Simulation summary

## bare monoclinic ZrO2(-111), surface Zr atom (bonded to 5 O, and to O of the adsorbate; 1.0 Å below the adsorbate-free surface's top heavy atom) beside intact adsorbed acetone, coverage 0.75 per nm²
PBEsol ΔSCF on r2SCAN+rVV10 geometries results
remark: its lab check passed, but had no case like this; a bond of the surface opens; less sure for a transition metal in a compound
core-level Zr 3d5/2 binding-energy shift (relative to the substrate's own line): -0.27 eV